1. glassy InGaZnO4, Zn atom (bonded to 4 O; 2.88 Å from the defect) at an O vacancy (charge +2; the missing O was bonded to 1 In, 2 Ga and 1 Zn; nearest metals Ga at 2.3 Å, In at 2.4 Å, Ga at 2.5 Å, Ga at 2.8 Å and Zn at 2.9 Å): LAK on r2SCAN geometries (remark: such values missed their lab check; a learned potential made the glass) QCC C_Q for Zn-67 34.4 MHz
2. amorphous In-Zn oxide (In:Zn = 1:1), Zn atom (bonded to 4 O at 1.91 to 2.07 Å) (the lower in coupling of 2 such), defect-free, quenched sample 4: r2SCAN with semicore states (remark: such values missed their lab check; a learned potential made the glass; the sign means little, as η is near 1) QCC C_Q for Zn-67 -17.8 MHz
3. amorphous Ga-Zn oxide (Ga:Zn = 2:1), Zn atom (bonded to 4 O; 2.11 Å from the defect) at an O vacancy (charge 0; the missing O was bonded to 2 Ga and 2 Zn; nearest metals Ga at 1.4 Å, Ga at 1.6 Å, Zn at 2.1 Å, Zn at 2.6 Å and Ga at 3.4 Å): DFT (r2SCAN) (remark: such values missed their lab check; a learned potential made the glass) QCC C_Q for Zn-67 -25.9 MHz, electric field gradient asymmetry parameter 0.87
4. a-InGaZnO (In:Ga:Zn = 1:2:1), Zn atom (bonded to 5 O; to 4 O without the defect; 3.73 Å from the defect) at interstitial H (charge -1; as H on metal; nearest metals Ga at 1.7 Å, Zn at 1.7 Å, Ga at 2.5 Å, Zn at 2.7 Å and Ga at 3.0 Å): HSE06 on r2SCAN geometries (remark: such values missed their lab check; a learned potential made the glass; usually not the lowest form at this charge; includes a lasting rearrangement of the glass) QCC C_Q for Zn-67 24.3 MHz
5. a-InGaZnO (In:Ga:Zn = 3:1:2), Zn atom (bonded to 4 O; 2.53 Å from the defect) at interstitial H (charge -1; as H on metal; nearest metals Zn at 1.8 Å, In at 1.9 Å, Zn at 2.5 Å, In at 2.7 Å and Ga at 3.3 Å): HSE06 on r2SCAN geometries (remark: such values missed their lab check; a learned potential made the glass; usually not the lowest form at this charge; includes a lasting rearrangement of the glass) QCC C_Q for Zn-67 21.8 MHz
6. a-InGaZnO (In:Ga:Zn = 2:1:1), Zn atom (bonded to 4 O; 3.27 Å from the defect) at an O vacancy holding one H (charge -1; as H on metal; the missing O was bonded to 1 In and 2 Ga; nearest metals Ga at 1.9 Å, In at 2.0 Å, Ga at 2.7 Å, Zn at 3.1 Å and Zn at 3.3 Å): HSE06 on r2SCAN geometries (remark: such values missed their lab check; a learned potential made the glass; it may ionize in a larger cell; metals trap two of the electrons, and in HSE06 such forms are almost never as stable as charge +1) QCC C_Q for Zn-67 -32.2 MHz
7. amorphous gallium-zinc oxide (1:5 Ga:Zn), Zn atom (bonded to 4 O at 1.95 to 2.08 Å), pristine, quenched model 2: LAK on r2SCAN geometries (remark: such values missed their lab check; a learned potential made the glass) QCC C_Q for Zn-67 21.6 MHz
8. a-InGaZnO (In:Ga:Zn = 1:1:4), Zn atom (bonded to 4 O; to 5 O without the defect; 2.07 Å from the defect) at an O vacancy holding one H (charge -1; as H on metal; the missing O was bonded to 1 Ga and 2 Zn; nearest metals Zn at 1.6 Å, Zn at 1.7 Å, Zn at 2.1 Å, Zn at 2.2 Å and Zn at 3.3 Å): LAK on r2SCAN geometries (remark: such values missed their lab check; a learned potential made the glass; it may ionize in a larger cell; metals trap two of the electrons, and in HSE06 such forms are almost never as stable as charge +1; includes a lasting rearrangement of the glass) QCC C_Q for Zn-67 33.6 MHz